DFT results

formula & space group & functional & result \\
\hline
SrScGa2Al2 intermetallic & P-3m1, trigonal & DFT-r2SCAN & permittivity at 633 nm (ε1) 0.90; permittivity at 633 nm (ε2) 19 \\
Ti2IrAuAl2 & P-6m2 & DFT-r2SCAN & bulk modulus 160 GPa \\
Sr2InSe4 (strontium indium selenide) & P-1, triclinic & r2SCAN+rVV10 & mean Bader charge (Sr) 1.53 e; mean Bader charge (In) 1.11 e; mean Bader charge (Se) -1.04 e \\
KHf4CN4 & R-3m & DFT-r2SCAN & reflectance (450 nm) 21 %; reflectance (550 nm) 25 %; reflectance (633 nm) 28 %; reflectance (650 nm) 29 % \\
Ba2GdFeO6 (barium gadolinium iron oxide) & Fm-3m, cubic & r2SCAN+U & formation energy -2.68 eV/atom \\
BaCo2Ga3 & Cmcm & DFT-r2SCAN & electrons per atom (filled shells, Ga 4p) 2.5; band centre from the Fermi level (filled shells, Ga 4p) -3.18 eV \\
Sr3O2I2 & C2/m, monoclinic & r2SCAN+rVV10 & nearest neighbours (Sr–O) 2.35 Å; nearest neighbours (Sr–I) 3.31 Å \\
Na2PbUCl8 (sodium lead uranium chloride) & P2/m, monoclinic & r2SCAN+U & energy above hull 39 meV/atom; density 3.59 g/cm³ \\
YbHg3 intermetallic & P63/mmc, hexagonal & DFT-r2SCAN & reflectance (450 nm) 70 %; reflectance (550 nm) 68 %; reflectance (633 nm) 65 %; reflectance (650 nm) 65 % \\
Ni2MgCuBa2F14 & P-1, triclinic & DFT-HSE06 & calculated band gap 0.50 eV \\
K3MgMn2Cl9 (potassium magnesium manganese chloride) & P-3m1, trigonal & r2SCAN+U+rVV10 & volume 24.6 Å³/atom \\
BaSrMnTe3 (barium strontium manganese telluride) & Cmcm, orthorhombic & r2SCAN+rVV10 shifted to the HSE06 gap & refractive index at long wavelengths 2.48; electronic permittivity 6.13; refractive index at 589 nm 2.73; birefringence at long wavelengths 0.039; birefringence at 589 nm 0.074; onset of direct absorption at 1 per μm 2.61 eV \\
Sc3Ni2RhSn3 intermetallic & P-62m, hexagonal & DFT-r2SCAN & nearest neighbours (Ni–Sn) 2.65 Å; nearest neighbours (Rh–Sn) 2.70 Å; nearest neighbours (Sc–Ni) 2.85 Å \\
RbPbIrCl6 (rubidium lead iridium chloride) & P-31c, trigonal & r2SCAN+rVV10 & mean Bader charge (Rb) 0.88 e; mean Bader charge (Pb) 1.33 e; mean Bader charge (Ir) 1.07 e; mean Bader charge (Cl) -0.55 e \\
Ba5BiP2 (barium bismuth phosphide) & I4/mcm, tetragonal & r2SCAN+rVV10 & states at the Fermi level per eV per atom of its element (Ba 5d) 0.081; states at the Fermi level per eV per atom of its element (Bi 6s) 0.001; states at the Fermi level per eV per atom of its element (Bi 6p) 0.022; states at the Fermi level per eV per atom of its element (P 3p) 0.050 \\
CoAuSe4 (cobalt gold selenide) & P2/m, monoclinic & DFT-r2SCAN & wavelength (dip in reflectance) 420 nm; reflectance (dip in reflectance) 44 % \\